Q: What does mBEEF give for a (11-20) slab of AsLaNZn (R3m) (d_slab = 5.9 Å)?
A: The density of states within about 0.2 eV of the Fermi level is 0.761 states/eV per atom.

Q: What does WC give for Mg6Rh2Pd intermetallic (P-3m1)?
A: The density of states within about 0.2 eV of the Fermi level is 0.292 states/eV per atom.

Task: estimate the optPBE-vdW result for the (100) surface of Nb8Mn (I4/mmm) (4.8 Å film).
Answer: density of states within about 0.2 eV of the Fermi level 1.219 states/eV per atom

Task: estimate the DFT (PBEsol) result for a (101) slab of RhPdBi4 intermetallic (P4/mmm) (d_slab = 3.9 Å) (remark: doubtful: the k-mesh, or the interpolation on it, may be too coarse).
Answer: density of states within about 0.2 eV of the Fermi level 0.533 states/eV per atom